Calculated properties

crystal & space group & functional & computed direct band gap [eV] & computed band gap with SOC [eV] & computed minimum direct band gap with spin-orbit coupling [eV] \\
\hline
CaLaCuTeS2 & Cmcm & hybrid DFT (HSE06) & 1.46 & 1.40 & 1.40 \\